Simulation summary

Task: estimate the r2SCAN+rVV10 result for Al3SbTe6 (P31m).
Answer: calculated excess of a free layer's least direct gap over its band gap 0.11 eV, depth of a free layer's highest filled level below the vacuum's 4.63 eV, step in the vacuum level across a free layer 0.18 eV, calculated excess of a free layer's band gap over the crystal's 0.13 eV and net moment of a free layer 0 μB per nm²

Task: estimate the r2SCAN+D4 result for W2TeSeS2 (Pm).
Answer: calculated excess of a free layer's least direct gap over its band gap 0.12 eV, depth of a free layer's highest filled level below the vacuum's 5.39 eV, step in the vacuum level across a free layer 1.19 eV, calculated excess of a free layer's band gap over the crystal's 0.63 eV and net moment of a free layer 0 μB per nm²

Task: estimate the r2SCAN+rVV10 result for HgAl2Te4 (C2/m).
Answer: calculated excess of a free layer's least direct gap over its band gap 0.12 eV, depth of a free layer's highest filled level below the vacuum's 5.39 eV, step in the vacuum level across a free layer 0.00 eV, calculated excess of a free layer's band gap over the crystal's 0.18 eV and net moment of a free layer 0 μB per nm²

Q: What does r2SCAN+D4 give for Ge3HS5Cl (P1)?
A: The calculated excess of a free layer's least direct gap over its band gap is 0.00 eV, the depth of a free layer's highest filled level below the vacuum's is 6.66 eV, the step in the vacuum level across a free layer is 0.91 eV, the calculated excess of a free layer's band gap over the crystal's is 0.11 eV and the net moment of a free layer is 0 μB per nm².

Task: estimate the r2SCAN+rVV10 result for MgH6C2O6S2 (P-3) (orbitals: C H Mg O S).
Answer: calculated excess of a free layer's least direct gap over its band gap 0.28 eV, depth of a free layer's highest filled level below the vacuum's 5.78 eV, step in the vacuum level across a free layer 0.00 eV, calculated excess of a free layer's band gap over the crystal's 0.01 eV and net moment of a free layer 0 μB per nm²

Q: What does vdW-DF-cx give for Si2O3Cl2 (P321)?
A: The calculated excess of a free layer's least direct gap over its band gap is 0.00 eV, the depth of a free layer's highest filled level below the vacuum's is 8.14 eV, the step in the vacuum level across a free layer is 0.00 eV, the calculated excess of a free layer's band gap over the crystal's is 0.23 eV and the net moment of a free layer is 0 μB per nm².

Q: What does r2SCAN+rVV10 give for thallium bismuth selenide (R-3m)?
A: The calculated excess of a free layer's least direct gap over its band gap is 0.32 eV, the depth of a free layer's highest filled level below the vacuum's is 5.38 eV, the step in the vacuum level across a free layer is 1.61 eV, the calculated excess of a free layer's band gap over the crystal's is 0.79 eV and the net moment of a free layer is 0 μB per nm².

Q: What does r2SCAN+rVV10 give for Mg(BF4)(HF2) (Cmme) (orbitals: B F H Mg)?
A: The calculated excess of a free layer's least direct gap over its band gap is 0.00 eV, the depth of a free layer's highest filled level below the vacuum's is 10.95 eV, the step in the vacuum level across a free layer is 0.00 eV, the calculated excess of a free layer's band gap over the crystal's is 0.16 eV and the net moment of a free layer is 0 μB per nm².

Q: What does rev-vdW-DF2 give for AcHCl2 (P63/mmc)?
A: The calculated excess of a free layer's least direct gap over its band gap is 0.35 eV, the depth of a free layer's highest filled level below the vacuum's is 7.49 eV, the step in the vacuum level across a free layer is 0.00 eV, the calculated excess of a free layer's band gap over the crystal's is 0.39 eV and the net moment of a free layer is 0 μB per nm².

Task: estimate the r2SCAN result for aluminum arsenite (R-3) (orbitals: Al As O).
Answer: calculated excess of a free layer's least direct gap over its band gap 0.44 eV, depth of a free layer's highest filled level below the vacuum's 6.14 eV, step in the vacuum level across a free layer 0.00 eV, calculated excess of a free layer's band gap over the crystal's 0.86 eV and net moment of a free layer 0 μB per nm²

Task: estimate the vdW-DF-cx result for La2GeBr2 (R-3m).
Answer: calculated excess of a free layer's least direct gap over its band gap 0.02 eV, depth of a free layer's highest filled level below the vacuum's 4.81 eV, step in the vacuum level across a free layer 0.00 eV, calculated excess of a free layer's band gap over the crystal's 0.03 eV and net moment of a free layer 0 μB per nm²

Q: What does vdW-DF3-opt2 give for calcium chloride (P-3m1)?
A: The calculated excess of a free layer's least direct gap over its band gap is 0.26 eV, the depth of a free layer's highest filled level below the vacuum's is 8.37 eV, the step in the vacuum level across a free layer is 0.00 eV, the calculated excess of a free layer's band gap over the crystal's is 0.66 eV and the net moment of a free layer is 0 μB per nm².